DFT results

Formula & Symmetry & Case & Functional & Remark & Result \\
\hline
pristine RuAl(110) & - & surface Ru atom (bonded to 6 Al and 4 Ru, and to Cl of the adsorbate; 0.1 Å above the adsorbate-free surface's top heavy atom; one of 2 alike) beside intact adsorbed SiHCl3, 1.00 nm⁻² coverage & PBEsol ΔSCF on r2SCAN+rVV10 geometries & its lab check passed, but had no case like this; its calibration, in a metal, may not carry over; at best metastable, as a reacted form is lower & Ru 3d5/2 XPS peak position on a Fermi-referenced binding-energy scale calibrated with one measured line 278.71 eV \\
gas-phase dissociative ionization e⁻ + Fe(OH)(Me-amd) → Fe(OH)⁺ + Me-amd + 2 e⁻ & - & Me-amd: N,N'-dimethylacetamidinato & r2SCAN-D4//ωB97X-D3(BJ) & not checked against measurements & thermochemical threshold at 0 K 11.58 eV \\
hydroxylated m-HfO2(001) (7.6 bridging OH/nm²) after adsorption of 1.9 HCl/nm² & - & removal of one surface atom as H2O(g), A = 1.05 nm² per surface cell & RPBE//r2SCAN+rVV10 & not checked against measurements; an upper bound & minimum removal energy over the sites sampled, any ligands coming from the surface 0.65 eV \\
Mg-Ta co-doped wurtzite AlN with 25% Mg and 12.5% Ta on the cation sites & - & (0001) film, -1% biaxial strain, one Al30Mg12Ta6N48 SQS & r2SCAN+rVV10 & not checked against measurements & static dielectric constant perpendicular to c at fixed strain 8.74; static k value along c at fixed strain 10.83 \\
HfSiO4 in the amorphous state & - & one Ar atom, in the ring of 3 Hf, 2 Si and 5 O forming one cell's limiting constriction, whose centre lies 2.04 Å from the nearest atom of the undistorted network, shortest contact 2.58 Å for Ar···O & rev-vdW-DF2 on r2SCAN+rVV10 geometries & not checked against measurements; a learned potential made the glass & ETS − E_gas for permeation (TS: highest point of the easiest path through the glass, gas: free-gas reference state) 2.36 eV; diffusion energy barrier ΔE_diff (top of the easiest pathway through the glass, with the lowest-energy site as zero) 2.22 eV \\
reaction Ni(PF3)4(g) + Al(C2H5)3(g) → NiAl(s) + 4 PF3(g) + 3 C2H4(g) + 3/2 H2(g) & - & - & ωB97M(2) with measured sublimation enthalpies and rev-vdW-DF2's formation energy of the solid & the same calculation in ωB97M-V missed its lab check & ΔrH(298 K) 4.94 eV \\
zinc-blende SiGe & F-43m & Pt on Si's site, an ordered alloy, net spin 2 μB at charge 0 and 1 μB at charge -1 & DFT-HSE06 & the same atoms are lower as another defect; the spin is unsure; such barriers missed their lab check, and real ones can be far lower & Marcus barrier for electron capture in charge state 0 0.10 eV; Marcus barrier for hole capture in charge state -1 0.35 eV \\
oxygen vacancy in amorphous indium–gallium–zinc oxide (In:Ga:Zn atomic ratio 4:2:3) & - & mean over samples, EF = E_CBM, vs. ½O2 & HISS & a learned potential made the glass; not checked against measurements & E_f + Em (lowest formation energy, long-range migration barrier), q = +2 4.40 eV \\
hydroxylated monoclinic ZrO2 (-111) surface with a bridging OH density of 4.5 nm⁻² & - & reaction O-[C5H13O2Si]* + MoO2Cl2 → O-MoO2Cl* + [C5H13O2Si]Cl* at a full inhibitor layer of trimethoxy(propyl)silane (bound by Si(nPr)(OMe)3 + H* → SiC5H13O2* + CH4O; 2.3 per nm²), less one molecule per cell,, 10 Pa gas pressure, 1.33 nm² cell & transition-state theory on optB88-vdW//r2SCAN+rVV10 & not checked against measurements; the product can fall back, so it assumes a further step that takes 1 s; with estimated vibrations & log10 of the site-normalized net reaction rate in s⁻¹ at 250 °C, with competing channels neglected -9.3; log10 of the site-normalized net reaction rate in s⁻¹ at 400 °C, with competing channels neglected -7.3; log10 of the site-normalized net reaction rate in s⁻¹ at 550 °C, with competing channels neglected -6.7 \\
CuAl2 & I4/mcm & Sn in solid solution, element-rich limits at μi = μi(pure element) or where a vacancy formation energy reaches zero, other compounds neglected & DFT-r2SCAN & this method missed its lab check; this route is in doubt & Q (V_Al mechanism, equilibrium, Cu-rich, from the most stable site) 1.63 eV; activation energy for Al-vacancy-mediated diffusion at equilibrium under Al-rich conditions, referenced to the most stable site 1.87 eV \\
one nitrogen atom on free-standing single-layer hexagonal BN containing a single boron vacancy & - & - & HSE06-D3(BJ) on r2SCAN+rVV10 geometries & r2SCAN+rVV10 missed the one such barrier measured; only between two bound sites, not for getting free; leaving the opening costs more; changing places with one of the sheet's atoms may be far easier; partly strain, at r2SCAN+rVV10's lattice constant & through-sheet diffusion barrier measured from the landing position 0.58 eV \\
a 2-atom Ta cluster on bare AlN(10-10) & - & lowest form found, unreacted with the surface & DFT-PBEsol & the same calculation in r2SCAN+rVV10 missed its lab check; rests on an intact structure that is metastable against reacting with the surface & E_form per atom (vs. bulk metal) 3.06 eV; Eb = (E_slab + n E_atom − E_cluster/slab)/n 5.87 eV \\